Calculated properties

Interstitial C in ScNi4Si (P-6m2) was studied in r2SCAN, where its binding energy of one added C atom equals -1.04 eV, its volume that one added C atom takes up equals 11.6 Å³ and its change of the cell's net moment with one C atom added equals 0.00 μB.

Within r2SCAN0, Mg16Si7PoO32 (P-43m) is found to have a formation energy of -2.94 eV/atom.

Within r2SCAN, an Ag3Au2Zn2(0001) slab (R-3m) is found to have a surface energy of 0.78 J/m2.

Within r2SCAN, CoPt2Zn (I4/mmm) is found to have a bulk modulus of 200 GPa.

Ba5Sb2O2 (Cmmm) was studied in r2SCAN, where its density equals 5.31 g/cm³ and its cohesive energy equals 4.30 eV/atom.

Within r2SCAN+rVV10, K6YZr4Se10 (R3m) is found to have a density of 4.28 g/cm³, an energy above competing phases of 70 meV/atom, a cohesive energy of 4.47 eV/atom and a states at Fermi level of 0.48 per eV per atom.

Within r2SCAN, Fe4GaAs (P-62m) is found to have a magnetic moment of 1.67 μB/atom.

FeWO4 (Cmmm) was studied in r2SCAN+U, where its formation energy equals -1.96 eV/atom. As measured, FeWO4 (P2/c) has a formation enthalpy of -274.1 kcal/mol (298 K).

Within HSE06, HfVO3 (R-3) is found to have a theoretical least direct gap of 3.34 eV, a density of 7.79 g/cm³ and an energy above competing phases of 64 meV/atom.

Within r2SCAN+rVV10, a CsGaAl2As2Te2(001) slab (P42/mmc) is found to have a semilocal electron affinity of -0.04 eV and a semilocal ionisation energy of 1.21 eV.

Ta3VN4 (P-6m2) was studied in r2SCAN, where its density equals 13.14 g/cm³, its cohesive energy equals 7.26 eV/atom and its states at Fermi level equals 0.049 per eV per atom.

a CaCu5-type LaNi5(21-31) slab was studied in r2SCAN, where its surface energy equals 1.88 J/m2.